DFT results

Formula & System & Functional & Remark & Base-10 logarithm of the reaction probability per incident gas molecule at 300 °C, if not blocked by the layer \\
\hline
the reaction Mo((CH3)3CN)2(N(CH3)2)2* → Mo((CH3)3CN)2(CH3NCH2)(N(CH3)2)* + H* on Mo(110) precovered with 9.1 O per nm² & 1.75 nm² cell & harmonic transition-state theory on rev-vdW-DF2 & this method missed its lab check on clean surfaces' barriers; the barrier may be too high, as the path starts above the reactants' lowest state; the layer rearranges into a higher form than its reference, and a lower one may exist; may be too fast, as any rise to the separated fragments isn't counted & 0.0 \\
reaction Rh(cod)(Cp)* → Rh(cyclo[CCHCHCHCH])(cod)* + H* on Rh(111) precovered with 5.1 H per nm² & 1.57 nm² cell, cod: 1,5-cyclooctadiene & harmonic transition-state theory on optB88-vdW//rev-vdW-DF2 & the same calculation in rev-vdW-DF2 missed its lab check on clean surfaces' barriers; the barrier may be too high, as the path starts above the reactants' lowest state; any barrier to entering the layer is left out; may be too fast, as any rise to the separated fragments isn't counted & 0.0 \\